[r²SCAN] Li₉Ag₃Bi₄ (P4̄3m, No. 215): formation energy from the elements = -0.45 eV/atom
[GGA-PBE] V₃HC₂O₂ (R3̄m, No. 166): total magnetic moment per atom = 0.00 μB per atom